formula	system	theory	remark	0 K thermochemical limit for the reaction [eV]
gas-phase negative ion formation via e⁻ + GeHBr3 → GeBr3⁻ + H	-	CCSD(T)//ωB97X-D3(BJ)	not checked against measurements	-0.63
gas-phase dissociative electron attachment e⁻ + InMe2(OCH2CF3) → InMe2 + OCH2CF3⁻	-	PBE0-D3(BJ)//ωB97X-D3(BJ)	not checked against measurements	1.16
gas-phase dissociative ionization e⁻ + tBuNHNH2 → NHtBu⁺ (rearranged) + NH2 + 2 e⁻	parent molecule: tert-butylhydrazine	r2SCAN-D4//ωB97X-D3(BJ)	-	7.41
gas-phase dissociative ionization e⁻ + InH(OtBu) → In(OtBu) + H⁺ + 2 e⁻	-	r2SCAN-D4//ωB97X-D3(BJ)	not checked against measurements	14.65
ion-pair process e⁻ + SiF2(OSiH3)(g) → SiF2⁻(g) + SiH3O⁺(g, rearranged) + e⁻	-	CCSD(T)//ωB97X-D3(BJ)	not checked against measurements	9.58
gas-phase negative ion formation via e⁻ + CoHF → CoF + H⁻	-	PBE0-D3(BJ)//ωB97X-D3(BJ)	not checked against measurements; a ground state's spin is unsure	2.31
the gas-phase ion-pair formation e⁻ + Ru(CO)3(PMe3) → Ru(CO)2(PMe3)⁻ + CO⁺ + e⁻	-	PBE0-D3(BJ)//ωB97X-D3(BJ)	not checked against measurements	14.95
F⁺ fragment ion production via e⁻ + InHF2 → InHF + F⁺ + 2e⁻ in the gas phase	-	ωB97M-V//ωB97X-D3(BJ)	not checked against measurements	22.21
the gas-phase dissociative ionization e⁻ + Re(NH2) → Re⁺ + NH2 + 2 e⁻	-	r2SCAN-D4//ωB97X-D3(BJ)	not checked against measurements	10.20
dissociative electron attachment to gas-phase SbCl yielding Cl⁻ and Sb	-	PBE0-D3(BJ)//ωB97X-D3(BJ)	not checked against measurements	-0.34
gas-phase ion-pair formation e⁻ + SiH2(NMe2)2 → SiH2(NMe2)⁺ + NMe2⁻ + e⁻	-	PBE0-D3(BJ)//ωB97X-D3(BJ)	not checked against measurements	9.72
Cl⁻ + CFI⁺ ion-pair channel of gas-phase CFClI under electron impact	-	ωB97M-V//ωB97X-D3(BJ)	not checked against measurements	8.46
gas-phase dissociative electron attachment e⁻ + SiH2(OtBu) → SiH2 + OtBu⁻	-	ωB97M-V//ωB97X-D3(BJ)	not checked against measurements	1.86
gas-phase dissociative attachment (e + C2H5I → CH3 + CH2I⁻)	parent molecule: iodoethane	ωB97M-V//ωB97X-D3(BJ)	not checked against measurements	2.70
electron-induced dipolar dissociation of gaseous Ti(SH)4 into Ti(SH)3⁺ and SH⁻	-	CCSD(T)//ωB97X-D3(BJ)	not checked against measurements; some of this molecule's thresholds have a large triples correction	8.60
e + SiHFBrI → I + SiHFBr+ + 2e (dissociative ionization, gas phase)	-	r2SCAN-D4//ωB97X-D3(BJ)	not checked against measurements	11.18
the gas-phase dissociative ionization e⁻ + MnBr(CO)3 → Mn(CO)3⁺ + Br + 2 e⁻	-	PBE0-D3(BJ)//ωB97X-D3(BJ)	not checked against measurements	10.05
gas-phase dissociative electron attachment e⁻ + Hf(vinyl)(OMe)3 → Hf(OMe)3 + C2H3⁻	-	ωB97M-V//ωB97X-D3(BJ)	not checked against measurements	3.08
gas-phase dissociative electron attachment e⁻ + AlCl2(OMe) → AlCl2 + OCH3⁻	-	CCSD(T)//ωB97X-D3(BJ)	not checked against measurements	3.39
gas-phase ion-pair formation e⁻ + SnCp2 → SnCp⁺ + Cp⁻ + e⁻	-	ωB97M-V//ωB97X-D3(BJ)	not checked against measurements	6.03
the gas-phase ion-pair formation e⁻ + AlH(OiPr) → Al(OiPr)⁺ + H⁻ + e⁻	-	CCSD(T)//ωB97X-D3(BJ)	not checked against measurements	9.28
the gas-phase ion-pair formation e⁻ + IrCl(CO)2 → Ir(CO)2⁺ + Cl⁻ + e⁻	-	r2SCAN-D4//ωB97X-D3(BJ)	not checked against measurements; a ground state's spin is unsure	9.12
gas-phase negative ion formation via e⁻ + CO2 → CO + O⁻	-	r2SCAN-D4//ωB97X-D3(BJ)	not checked against measurements	4.36
O⁻ + CCl2⁺ ion-pair channel of gas-phase COCl2 under electron impact	-	B2GP-PLYP-D3(BJ)//ωB97X-D3(BJ)	not checked against measurements	14.83